According to DFT (PBEsol), Ti segregated at the Σ9 (114)[1-10] symmetric tilt grain boundary in bcc Mo (area per solute atom of 0.84 nm²) (remark: the same calculation in r2SCAN missed its lab check) has a solute segregation energy to the lowest-energy site from a substitutional site in bulk Mo (negative if bound) of -0.20 eV.
At the HISS level, a Ga–C defect pair (Ga_{Si}–Cᵢ) in Si (spin state with total moment 1 μB for defect charge 0 and 0 μB for defect charge -1, metastable form of the defect at charge -1) (remark: such values missed their lab check) shows an emission bandwidth at 0 K for hole capture by a center of charge -1 of 0.15 eV.
According to r2SCAN with HSE06 band edges, Mo on In's site in InAl7N8 [Cm] (an ordered alloy) (remark: such peaks were too low in GaN) has a PL peak position for radiative electron capture by the +2 charge state of 2.04 eV.
According to r2SCAN+rVV10, the etch step (*O)2SiF2 + F(g) → (*O)SiF3 + *O• (F• breaking the Si-O back bond, from the Si side; once the site has reacted with 1 HF) on F-covered α-cristobalite SiO₂(101), 4.9 F per nm² (periodic surface cell, 1.63 nm² in area) (remark: this method missed its lab check on barriers; no saddle was found; semilocal DFT tends to lower or remove radicals' barriers; the barrier from the intact adsorbed state is unknown) has an activation barrier relative to the initial state of 0.00 eV.
At the r2SCAN meta-GGA level, a Si–H defect pair (Si_{As}–Hᵢ) in GaAs (q = 0, near-C_3v geometry) shows a H–Si bond length at the defect (64-site supercell, single k-point) of 1.526 angstrom and a total spin moment m_spin of 0 Bohr magnetons.
At the r2SCAN+rVV10 level, NF₃(ads) on bare monoclinic-phase HfO₂(-111) (intact molecule, surface coverage 0.76 nm^-2) (remark: at best metastable, as a reacted form is lower in r2SCAN+rVV10) shows a net charge of the adsorbed species by Bader partitioning of 0.00 e and an adsorption-induced vacuum level shift of -0.17 eV.
According to r2SCAN+rVV10, the reaction MoOCl4 → MoOCl3* + Cl* at a full inhibitor layer of bis(dimethylamino)dimethylsilane (bound by SiMe2(NMe2)2 → SiC4H12N* + C2H6N*; 1.3 per nm²) on bare W(110) slab (1.48 nm² of surface per supercell) (remark: not checked against measurements; from a constrained structure, not a true saddle) has an energy of the transition state with respect to the separated reactants of -4.65 eV.
According to ωB97X-D3(BJ), the reactant complex of the gas-phase oxidative addition Rh(Me-amd)(CO) + H2O → RhH(Me-amd)(OH)(CO) (singlet; Me-amd: N,N'-dimethylacetamidinate) has an entropy difference ΔS vs. free reactants (298 K, 1 bar) of -136.4 J/(mol K) and a Hirshfeld charge of the first reactant fragment of -0.19 e.